crystal & case & functional & remark & difference in mean electrostatic potential at the atomic sites (upper layer minus lower) [mV] \\
\hline
a bilayer of ZrSSe (S-Zr-Se from the bottom) on ZrSSe (Se-Zr-S from the bottom) in AcB CaB stacking & sites lettered from the bottom, anions in capitals & HSE06 on r2SCAN+rVV10 geometries & not checked against measurements & 4.3 \\
bilayer of HfSSe (S-Hf-Se from the bottom) on HfSSe (Se-Hf-S from the bottom) in AcB CaB stacking & site order: bottom to top, uppercase = anion & HSE06 on r2SCAN+rVV10 geometries & not checked against measurements & -2.2 \\
a bilayer of α-In2Se3-type Ga2Te3 (fourfold side down) on α-In2Se3-type Ga2Te3 (fourfold side up) in AcBbA BcCaB stacking & sites lettered from the bottom, anions in capitals & rev-vdW-DF2 with spin-orbit coupling & not checked against measurements; rough, as the gap is nearly or fully closed; a layer's own planes slip at some shifts, so it may keep its form only by symmetry & -8.9 \\
AcBbA BcCaB-stacked bilayer In$_2$S$_3$ (α-In$_2$Se$_3$ structure) with the tetrahedral sides facing each other & strain: -4% biaxial, stacking order: bottom → top, anions: uppercase & rev-vdW-DF2 with spin-orbit coupling & not checked against measurements; a layer's own planes slip at some shifts, so it may keep its form only by symmetry & -5.7 \\
R-type WSi$_2$N$_4$ bilayer with AbBcBbA BcCaCcB stacking & P = 1 GPa along the layer normal, ABC notation starting at the bottom, uppercase for anion sites & HSE06 on r2SCAN+rVV10 geometries & not checked against measurements & 155.3 \\
untwisted (0°) GaS bilayer with AbbA BccB interlayer registry & strain: +4% biaxial, stacking order: bottom → top, anions: uppercase & rev-vdW-DF2 with spin-orbit coupling & not checked against measurements & -1.3 \\